DFT results

Si dangling bond (Si_2O≡Si•) near the interface of the HfO2/SiO2 stack with Si(001) (model 2), 0.5 Å into the Si from interface 1, the upper (001) face of Si against SiO2, total charge +1, reaction: Si-H + H in a bond of the channel → bare Si + H2 by r2SCAN meta-GGA (remark: one path at one site in one model; the same calculation in HSE06 missed its lab check) → forward barrier 1.15 eV, reverse barrier 0.74 eV, reaction energy (final less initial state) 0.41 eV
wz-Al0.83Sc0.17N with a cation-site La concentration of 2.08%, fully relaxed Al39Sc8LaN48 supercell, one special quasi-random structure by HSE06 on r²SCAN+rVV10 geometries (remark: this method missed its lab check) → calculated band gap (counting any defect levels) 4.64 eV
parallel bilayer of CdI2-type CaCl2 on InSe in AbbA CaB stacking, anion positions in capital letters, lowest plane first, strained to remove the lattice mismatch by optB86b-vdW (remark: not checked against measurements) → electrostatic potential step (vacuum above minus below) 56.4 mV, interlayer shear mode of rigid layers 19.0 cm-1, interlayer breathing mode of rigid layers 31.7 cm-1
amorphous phase of In-Ga-Zn-O with 1:1:4 cation stoichiometry, Zn atom (bonded to 4 O at 1.93 to 2.02 Å), pristine, quenched model 1 by LAK on r²SCAN geometries (remark: such values missed their lab check; a learned potential made the glass) → quadrupole coupling C_Q of ⁶⁷Zn 21.7 MHz
gaseous NbBr, name: niobium monobromide by PBE0-D3(BJ)//ωB97X-D3(BJ) (remark: not checked against measurements; a ground state's spin is unsure) → adiabatic electron affinity 1.20 eV, anion vertical detachment energy 1.34 eV
reaction 2 RuAl(s) + Ru(tmm)(CO)3(g) → Al2O3(s) + 3 Ru(s) + 11/2 C(s) + 3/2 CH4(g), tmm: trimethylenemethane by rev-vdW-DF2 (remark: this method missed its lab check, putting depositions too far uphill) → electronic reaction energy -11.11 eV, reaction free energy with each gas at 1 bar (200 °C) -10.55 eV, reaction free energy with each gas at 1 bar (300 °C) -10.43 eV, reaction free energy with each gas at 1 bar (400 °C) -10.30 eV
OH-terminated α-cristobalite SiO2(101) bearing 4.9 single Si–OH groups per square nanometer, C atom (in C7H12HfNO2; bonded to H, 2 C and Hf; one of 5 alike) of the adsorbed product of the step O-Hf(C5H5)(NMe2)2* + H2O2 → O-Hf(C5H5)(NMe2)(OOH)* + HNMe2 (earlier: HfCp(NMe2)3 binds at O-H and loses NMe2 as HNMe2), surface coverage 0.61 nm⁻² by PBEsol ΔSCF on r²SCAN+rVV10 geometries (remark: its lab check passed, but had no case like this; the product may have lower forms) → core-level C 1s binding energy (from the vacuum level of the adsorbate-free surface, calibrated to one measured line) 290.01 eV
rutile TiO2 with 1 Al for Ti and 1 Sb for Ti in 16 formula units, lowest arrangement found, stress-free, space group Fmm2, the ideal rutile cell's axes a ≤ b by DFT-LDA (remark: not checked against measurements) → lattice constant a 4.549 Å, lattice constant b 4.549 Å, lattice constant c 2.925 Å, volume per formula unit 30.27 Å³, largest deviation of a cell angle from 90° 0.1 degrees
CH on Si-terminated C54-TiSi2(111) by RPBE//rev-vdW-DF2 (remark: the same calculation in rev-vdW-DF2 missed its lab check) → formation energy (against CH4(g) and H2(g)) 1.54 eV
NH2NH/Ru(0001) with 1.3 preadsorbed C6H5C2H5 per nm², 1.59 nm² cell, PhEt: ethylbenzene by RPBE//rev-vdW-DF2 (remark: the same calculation in rev-vdW-DF2 missed its lab check on clean surfaces; the clean surface's cell may differ in width) → change in adsorption energy from the clean surface (positive if weaker) 0.34 eV
zinc-blende BN, W_B by r²SCAN with HSE06 band edges (remark: spin-orbit coupling matters here, and is left out; less sure for a partly filled d or f shell; a charge may not be stable; the host's gap may be too narrow) → transition level above valence band (0/-1) 5.73 eV, transition level below conduction band (0/-1) 0.06 eV
aqueous species WO3(C6H4O2)(H2O)²⁻, distorted octahedral, singlet, ligand bound by 2 phenolic O; ligand, in any protonation state: catecholate by B3LYP-D4/C-PCM with no outer waters → bond length from W to the ligand's phenolic O 2.117 Å, shortest bond length from W to oxo 1.773 Å, longest bond length from W to oxo 1.787 Å, bond length from W to water 2.569 Å
ligand-elimination step MoH* + H* → Mo* + H2* on Mo(110) by harmonic transition-state theory on rev-vdW-DF2 (remark: this method missed its lab check on barriers; only an estimate, as no saddle converged) → log10 of the forward rate constant in s⁻¹ (200 °C, per site at unit coverages) 3.6, log10 of the forward rate constant in s⁻¹ (300 °C, per site at unit coverages) 5.5, log10 of the forward rate constant in s⁻¹ (400 °C, per site at unit coverages) 6.8, log10 of the backward rate constant in s⁻¹ (300 °C, per site at unit coverages) 12.2
(10-14) surface of NiCl2, reaction Ni(C2H5)2* → Ni vacancy + Ni(C2H5)2(g) at a top Ni atom (originally bonded to 5 Cl), 1.44 nm² slab cell by HSE06-D3(BJ)//r²SCAN+rVV10 (remark: not checked against measurements; includes a rearrangement of the surface) → desorption energy of the etch product 1.87 eV
amorphous phase of InGaZnO4 (270 K/ps quench), O atom (neighbours Zn at 1.91 Å (which has 3 O), Zn at 1.93 Å (4 O), Zn at 2.07 Å (4 O), In at 2.24 Å (5 O); 2.7 Å from the defect) at an O vacancy (charge +1; the missing O was bonded to 2 In, 1 Ga and 1 Zn; nearest metals Ga at 1.9 Å, Zn at 2.0 Å, In at 2.2 Å, In at 2.3 Å and Ga at 3.7 Å) by LAK on r²SCAN geometries (remark: not checked against measurements; a learned potential made the glass; it may ionize in a larger cell; this form is never the stable one in HSE06) → isotropic ¹⁷O hyperfine coupling -68.0 MHz, principal ¹⁷O hyperfine value (smallest in size) -63.2 MHz, principal ¹⁷O hyperfine value (middle in size) -63.3 MHz, principal ¹⁷O hyperfine value (largest in size) -77.4 MHz
the gas-phase dissociation TeH(OSiMe3) → TeH + OSiMe3 by CCSD(T)//ωB97X-D3(BJ) (remark: not checked against measurements) → bond dissociation energy at 0 K 2.73 eV
amorphous Al2O3 layer between (001)-oriented TiN electrodes, Al atom (bonded to 4 O at 1.81 to 1.99 Å and 1 N at 1.93 Å; 2.0 Å into the amorphous Al2O3 from the electrode's outer plane) in a stack by LAK ΔSCF on r²SCAN geometries (remark: atoms' shifts narrowly missed their lab check; one small model of the interface; the stack has a lower, rebuilt form; the oxide's binding energies are probably too high) → core-level Al 2p binding energy (from the Fermi level, calibrated to one measured line) 75.51 eV
monoclinic HfO2 [P2_1/c, monoclinic], Cr_Hf, charge +1, spin 1/2, about C1 symmetry, nucleus: Cr with 6 O at 1.64 to 2.22 Å, part of the defect and with the most spin by PBEsol on HSE06 geometries (remark: transition-metal guests' couplings missed their lab check; the orbital term is left out, and may be large) → isotropic ⁵³Cr hyperfine coupling a 26.7 MHz, axial ⁵³Cr hyperfine coupling b (A∥ = a + 2b) 25.7 MHz
bare (111)-oriented copper surface, surface Cu atom (bonded to H and 9 Cu, and to Al of the adsorbate; 0.1 Å above the adsorbate-free surface's top heavy atom; one of 2 alike) beside reacted AlH3(NMe3) (split into C3H11AlN (on Cu) and H (on Cu)), surface coverage 1.14 nm⁻² by r²SCAN on r²SCAN+rVV10 geometries (remark: other products may be lower) → Bader charge of Cu (ground state) -0.04 e, Bader charge of Cu (with the core hole, counting its charge) 0.50 e
BaNiO3-type BaS3Ti, r2SCAN-optimized geometry by LAK (remark: its Fermi surface is small, so slight doping could change this greatly; it has a gap, or nearly one, in some functional, so may be no metal) → ballistic conductance per area (across the (0001) plane) 0.00759 ×10¹⁵ S/m², ballistic conductance per area (across the (10-10) plane) 0.00830 ×10¹⁵ S/m², ballistic conductance per area (across the (11-20) plane) 0.00832 ×10¹⁵ S/m², ballistic conductance per area (across the (10-11) plane) 0.00769 ×10¹⁵ S/m²
Si(100)-p(2×2) (clean, buckled dimers), band of the symmetric Si-C stretch of CH3 bonded to Si (one mode per cell) at the reacting site after the step SiMe3(NMe2) → SiMe3* + NMe2*, 1.2 nm² per periodic cell by r²SCAN+rVV10 (remark: not checked against measurements; this method's intensities are noisy on Si and Ge, and weak ones by twofold or more; the product may have lower forms) → infrared intensity (per cell, field normal to the surface) 2.3 km/mol
O4SiZr [I4_1/amd, tetragonal], Bi_Zr by HSE06 hybrid DFT (remark: spin-orbit coupling matters here, and is left out; a charge may not be stable; the host's gap may be too narrow; this method missed its lab check) → transition level above valence band (+1/0) 1.78 eV, transition level below conduction band (+1/0) 4.67 eV, transition level above valence band (0/-1) 1.92 eV, transition level below conduction band (0/-1) 4.53 eV
nitrogen-on-oxygen substitutional defect in amorphous indium-gallium-zinc oxide (In:Ga:Zn molar ratio of 4:1:1), O site, originally CN = 3 with r(O–Ga) = 1.85, 1.87 Å and r(O–In) = 2.13 Å, E_C − E_F = 0, w.r.t. ½N2 and ½O2 by DD-PBE0 (remark: a learned potential made the glass; not checked against measurements, and a related check on crystals missed; one site in one model) → formation energy (charge +1) 5.95 eV, formation energy (charge -1) 3.97 eV
substitutional In on the S site in freestanding 2H-MoS2 monolayer by r²SCAN+rVV10 → most stable charge with Fermi level in mid gap 0.00 e